Simulation summary

| Compound | Symmetry | Functional | Remark | Result |
|---|---|---|---|---|
| FeCoNi2 | R-3m, No. 166 | EAM (force field) | - | elastic stiffness constant C44 53.76 GPa; νH 0.327; longitudinal wave speed cL in a polycrystal 5.286 km s⁻¹; shear sound speed (polycrystalline) 2.681 km s⁻¹; ΘD (elastic) 400.9 K |
| Ba2PbHfO6 | P4/mmm, No. 123 | MACE-MPA-0 (machine-learned potential) | - | elastic stiffness constant C44 66.84 GPa; νH 0.266; longitudinal wave speed cL in a polycrystal 5.335 km s⁻¹; shear sound speed (polycrystalline) 3.012 km s⁻¹; ΘD (elastic) 399.3 K |
| Hf2TiCN2 | P-3m1, No. 164 | SevenNet-0 (machine-learned potential) | - | elastic stiffness constant C44 160.0 GPa; νH 0.316; longitudinal wave speed cL in a polycrystal 6.626 km s⁻¹; shear sound speed (polycrystalline) 3.435 km s⁻¹; ΘD (elastic) 509.9 K |
| Cs2LiAlI6 | P4/mmm, No. 123 | MACE-MPA-0 (machine-learned potential) | - | elastic stiffness constant C44 5.68 GPa |
| Mn3PtCu2Sb3 | P3m1, No. 156 | PET-OMat-S (machine-learned potential) | - | elastic stiffness constant C44 26.96 GPa |
| Janus SnSSe | - | PET-MAD-S 1.6+D3(BJ) (machine-learned potential) | - | elastic stiffness constant C44 10.40 GPa |
| ordered AlAs0.25Sb0.75 | P-43m, No. 215 | PBE | - | elastic stiffness constant C44 40.15 GPa |
| In4Sb3Bi | P-4m2, No. 115 | PBE | doubtful | elastic stiffness constant C44 13.75 GPa; νH 0.334; longitudinal wave speed cL in a polycrystal 3.017 km s⁻¹; shear sound speed (polycrystalline) 1.505 km s⁻¹; ΘD (elastic) 150.2 K |